DFT results

Formula, System, Theory, Remark, Result
2H-WSe₂ (P63/mmc) substitutionally doped with zirconium to 6.7×10²⁰ cm⁻³ (4.17% of the tungsten sites), "ordered uncharged dopants in a bulk layered crystal, r2SCAN+rVV10-optimized lattice of the undoped material, spin-orbit effects ignored", TASK on r²SCAN+rVV10 geometries, not checked against measurements; its carriers are neither clearly free nor bound, "energy of the electron valley a fraction 0.25 from K toward H, referenced to the CBM, undoped host 0.096 eV; change upon doping in the energy offset from the CBM of the conduction valley at fractional position 0.25 on the path from K to H 0.031 eV; energy of the K valence-band valley below the valence-band maximum in the undoped host 0.222 eV"
2H polytype of WS₂ (P63/mmc) with fluorine replacing 6.25% of the sulfur (2.3×10²¹ dopant atoms per cm³), "bulk layered crystal, periodic neutral dopants, undoped r2SCAN+rVV10 lattice, site symmetry m, no SOC", TASK on r²SCAN+rVV10 geometries, "not checked against measurements; another form is close in energy, and other methods may prefer it", "energy of the electron valley a fraction 0.25 from K toward H, referenced to the CBM, undoped host 0.023 eV"
2H-MoSe₂ (P63/mmc) substitutionally doped with fluorine to 6.7×10²⁰ cm⁻³ (2.08% of the selenium sites), "bulk layered crystal, periodic neutral dopants, undoped r2SCAN+rVV10 lattice, site symmetry m, no SOC", TASK on r²SCAN+rVV10 geometries, "not checked against measurements; another form is close in energy, and other methods may prefer it", "energy of the electron valley a fraction 0.25 from K toward H, referenced to the CBM, undoped host 0.033 eV; change upon doping in the energy offset from the CBM of the conduction valley at fractional position 0.25 on the path from K to H -0.043 eV; energy of the K valence-band valley below the valence-band maximum in the undoped host 0.329 eV; change upon doping in how far the K valence valley lies below the VBM 0.006 eV"